First-principles data

amorphous In-Ga oxide (In:Ga = 1:5), Ga atom (bonded to 6 O; 2.97 Å from the defect) at interstitial H (charge -1; as a hydroxyl; nearest metals Ga at 2.5 Å, In at 2.6 Å, Ga at 2.7 Å, Ga at 3.0 Å and Ga at 3.1 Å) | HSE06 on r2SCAN geometries (remark: such values missed their lab check; a learned potential made the glass; metals trap two of the electrons, and in HSE06 such forms are almost never as stable as charge +1) | quadrupole coupling C_Q of ⁷¹Ga -9.4 MHz
a-InGaO (In:Ga = 1:1), Ga atom (bonded to 4 O; 3.94 Å from the defect) at an O vacancy (charge 0; the missing O was bonded to 2 In and 1 Ga; nearest metals In at 1.6 Å, In at 1.8 Å, Ga at 2.2 Å, Ga at 3.6 Å and Ga at 3.7 Å) | r2SCAN meta-GGA (remark: such values missed their lab check; a learned potential made the glass) | quadrupole coupling C_Q of ⁷¹Ga 6.9 MHz | field-gradient asymmetry η 0.52
amorphous oxide with a metal composition of In:Ga:Zn = 1:3:2, Ga atom (bonded to 4 O; 3.94 Å from the defect) at interstitial H (charge -1; as H on metal; nearest metals Ga at 1.5 Å, Zn at 2.6 Å, Ga at 3.0 Å, Ga at 3.0 Å and Ga at 3.1 Å) | HSE06 on r2SCAN geometries (remark: such values missed their lab check; a learned potential made the glass; usually not the lowest form at this charge) | quadrupole coupling C_Q of ⁷¹Ga -20.5 MHz
a-InGaZnO4 at a low density of 5.53 g/cm³, Ga atom (bonded to 4 O; 3.42 Å from the defect) (the lower in coupling of 2 such) at interstitial H (charge +1; as a hydroxyl; nearest metals Ga at 2.3 Å, Zn at 2.6 Å, Zn at 2.7 Å, Ga at 2.9 Å and In at 3.1 Å) | HSE06 on r2SCAN geometries (remark: such values missed their lab check; a learned potential made the glass) | quadrupole coupling C_Q of ⁷¹Ga -13.6 MHz
amorphous oxide with a metal composition of In:Ga:Zn = 2:1:2, Ga atom (bonded to 5 O; 3.02 Å from the defect) at interstitial H (charge +1; as a hydroxyl; nearest metals In at 2.5 Å, Ga at 2.7 Å, In at 2.7 Å, In at 2.9 Å and Ga at 2.9 Å) | r2SCAN meta-GGA (remark: such values missed their lab check; a learned potential made the glass) | quadrupole coupling C_Q of ⁷¹Ga -16.0 MHz | field-gradient asymmetry η 0.39
amorphous oxide with a metal composition of In:Ga:Zn = 2:1:1, Ga atom (bonded to 5 O at 1.86 to 2.33 Å), defect-free, quenched sample 6 | LAK on r2SCAN geometries (remark: such values missed their lab check; a learned potential made the glass) | quadrupole coupling C_Q of ⁷¹Ga 23.9 MHz
a-GaZnO (Ga:Zn = 1:1), Ga atom (bonded to 4 O; 3.61 Å from the defect) at interstitial H (charge -1; as a hydroxyl; nearest metals Ga at 2.4 Å, Zn at 2.4 Å, Zn at 2.7 Å, Zn at 3.1 Å and Zn at 3.2 Å) | HSE06 on r2SCAN geometries (remark: such values missed their lab check; a learned potential made the glass; metals trap two of the electrons, and in HSE06 such forms are almost never as stable as charge +1; includes a lasting rearrangement of the glass) | quadrupole coupling C_Q of ⁷¹Ga 14.7 MHz
amorphous In-Ga-Zn oxide (In:Ga:Zn = 1:3:6), Ga atom (neighbours O at 1.83, 1.85 and 1.88 Å; H at 1.66 Å; nearest metal Zn at 3.06 Å; 1.66 Å from the defect) at an O vacancy holding one H (charge +1; as H on metal; the missing O was bonded to 1 In, 2 Ga and 1 Zn; nearest metals Ga at 1.8 Å, Zn at 1.9 Å, In at 2.6 Å, Ga at 2.9 Å and Ga at 3.3 Å) | LAK on r2SCAN geometries (remark: such values missed their lab check; a learned potential made the glass; includes a lasting rearrangement of the glass; the sign means little, as η is near 1) | quadrupole coupling C_Q of ⁷¹Ga 11.1 MHz | field-gradient asymmetry η 0.90